{"formula": "CF* → C* + F* on Rh(100)", "xc": "harmonic transition-state theory on rev-vdW-DF2", "remark": "this method missed its lab check on barriers", "base-10 logarithm of the forward reaction rate constant in s⁻¹ at 200 °C": 3.3, "base-10 logarithm of the forward reaction rate constant in s⁻¹ at 300 °C": 5.1, "base-10 logarithm of the forward reaction rate constant in s⁻¹ at 400 °C": 6.3, "lg(k_rev/s⁻¹) at 300 °C, site-normalised, unit coverages": 1.0}
{"formula": "Ru(acac)2(CO)2* → Ru(acac)2(CO)* + CO* step on ruthenium (0001) bearing 5.0 adsorbed O atoms per nm²", "case": "1.59 nm² cell, acac: acetylacetonate", "xc": "harmonic transition-state theory on optB88-vdW//rev-vdW-DF2", "remark": "the same calculation in rev-vdW-DF2 missed its lab check on clean surfaces' barriers; may be too fast, as any rise to the separated fragments isn't counted", "base-10 logarithm of the forward reaction rate constant in s⁻¹ at 200 °C": 9.9, "base-10 logarithm of the forward reaction rate constant in s⁻¹ at 300 °C": 10.4, "base-10 logarithm of the forward reaction rate constant in s⁻¹ at 400 °C": 10.7}
{"formula": "the reaction cyclo[C(CH2)CHCCHCH]* → cyclo[C(CH2)CCCHCH]* + H* on Al-terminated D023-ZrAl3(110)", "xc": "harmonic transition-state theory on RPBE//rev-vdW-DF2", "base-10 logarithm of the forward reaction rate constant in s⁻¹ at 200 °C": 4.7, "base-10 logarithm of the forward reaction rate constant in s⁻¹ at 300 °C": 6.1, "base-10 logarithm of the forward reaction rate constant in s⁻¹ at 400 °C": 7.2, "lg(k_rev/s⁻¹) at 300 °C, site-normalised, unit coverages": 4.6}
{"formula": "the reaction IrO(Cp)* → IrO* + (Cp)* on Ir(100)", "xc": "harmonic transition-state theory on optB88-vdW//rev-vdW-DF2", "remark": "the same calculation in rev-vdW-DF2 missed its lab check on barriers; an adsorbate's ring lies on the surface, and has nearly left its metal", "base-10 logarithm of the forward reaction rate constant in s⁻¹ at 200 °C": 10.0, "base-10 logarithm of the forward reaction rate constant in s⁻¹ at 300 °C": 10.6, "base-10 logarithm of the forward reaction rate constant in s⁻¹ at 400 °C": 10.9}
{"formula": "loss of one H atom from adsorbed CNH2 to the Al/Ru-terminated RuAl(110) surface, leaving CNH* and H*", "xc": "harmonic transition-state theory on r2SCAN+rVV10//rev-vdW-DF2", "remark": "the same calculation in rev-vdW-DF2 missed its lab check on barriers; the slab's lower magnetic state isn't used", "base-10 logarithm of the forward reaction rate constant in s⁻¹ at 200 °C": 0.7, "base-10 logarithm of the forward reaction rate constant in s⁻¹ at 300 °C": 2.8, "base-10 logarithm of the forward reaction rate constant in s⁻¹ at 400 °C": 4.4, "lg(k_rev/s⁻¹) at 300 °C, site-normalised, unit coverages": 0.9}